Sc1 Ta1 Zr6 [P-6m2] by r2SCAN => DOS near E_F (about ±0.2 eV) 0.865 states/eV per atom